Calculated properties

Zn<sub>2</sub>HfSnO<sub>6</sub> in R3, +2% (0001) biaxial strain, out-of-plane dimension fixed
functional: PBEsol
remark: doubtful: the cells may differ in a second way, such as a distortion that only some of them made, so their differences needn't come from the stated change
calculated bandgap energy: 2.57 eV

Zr<sub>4</sub>SSe<sub>7</sub> in Pm
functional: HSE06@PBE
calculated bandgap energy: 1.19 eV

SnSi<sub>7</sub>C<sub>8</sub> in Cm, +3% shear, axes [001] and [010]
functional: HSE06@PBE
calculated bandgap energy: 2.35 eV

Zr<sub>3</sub>HfO<sub>8</sub> in Pmmm
functional: LDA
calculated bandgap energy: 3.22 eV

Pb3HgMgTe5 in R3m, +1.6% uniaxial strain along [0001]
functional: PBE
calculated bandgap energy: 0.00 eV

ferroelectric lithium niobate, +1% strain applied along the [11-20] axis
functional: PBEsol
calculated bandgap energy: 3.43 eV
experiment: unstrained LiNbO3 (R3c): optical gap 3.78 eV (single crystal, indirect, non-reduced crystal, optical absorption)

alpha-cesium chloride in Pm-3m, -0.5% equibiaxial strain in (111)
functional: GLLB-SC
calculated bandgap energy: 9.32 eV
experiment: unstrained CsCl (Pm-3m): band gap 8.0 eV

SiGe in R3m
functional: rSCAN
calculated bandgap energy: 0.70 eV
experiment: Si0.5Ge0.5 (alloy, amorphous): optical gap 1.45 eV (film, hydrogenated a-Si,Ge:H, about 50 at.% Ge, glow discharge, Tauc plot)

HfZrTi<sub>2</sub>N<sub>4</sub> in R3m, +3% equibiaxial strain in (0001)
functional: AM05
calculated bandgap energy: 0.00 eV

CoIr<sub>2</sub>NiSi<sub>4</sub> in Pm, -0.5% equibiaxial strain in (001)
functional: PBEsol
calculated bandgap energy: 0.00 eV

CdZnW<sub>2</sub>O<sub>8</sub> in P2, +0.8% equibiaxial strain in (100)
functional: PBE0
calculated bandgap energy: 5.00 eV

4H-silicon carbide, +0.75% equibiaxial strain in (0001)
functional: LDA
calculated bandgap energy: 2.20 eV
experiment: unstrained SiC (4H, P63mc): band gap 3.26 eV (below 5 K)

Ti4Co5Ni in P4/mmm, -0.5% biaxial strain in the (110) plane
functional: PBEsol
calculated bandgap energy: 0.00 eV

AuAlSe<sub>2</sub> in P3m1
functional: LAK
calculated bandgap energy: 0.00 eV

KAlZr<sub>2</sub>O<sub>6</sub> in P4/mmm
functional: PBE
remark: doubtful: the gap is so narrow that the bands may be crossed or inverted
calculated bandgap energy: 0.06 eV

graphite (carbon) in P6<sub>3</sub>/mmc, +0.5% equibiaxial strain in (0001)
functional: HSE06
calculated bandgap energy: 0.00 eV
experiment: unstrained C (graphite, P63/mmc): band gap 0.0 eV (0 K)